DFT results

PBEsol on HSE06 geometries predicts that the vacancy–O complex (V_B–O_N) in c-boron nitride (charge +1, spin 3/2, about C3v symmetry, nucleus: B with 4 N at 1.56 to 1.57 Å, 3.81 Å from the atom with the most spin, mean of 3 alike) (remark: a state with opposed spins is lower; not HSE06's ground state) has a ¹¹B isotropic HFCC of 0.32 MHz, a dipolar hyperfine coupling T of ¹¹B (A∥ = a_iso + 2T) of 0.45 MHz, a CQ(¹¹B) of 0.08 MHz and a local spin population from Voronoi analysis of 0.007 electrons.